Simulation summary

CuAu-ordered InGaP2 (P-4m2)
functional: WC
remark: doubtful: it includes the strain energy of another functional's geometry
mixing energy relative to GaP and InP in the F4̄3m structure: 24.02 meV atom⁻¹

luzonite-type InGa₃P₄ (P4̄3m, no. 215)
functional: GFN1-xTB (tight binding)
mixing energy relative to GaP and InP in the F4̄3m structure: -98.54 meV atom⁻¹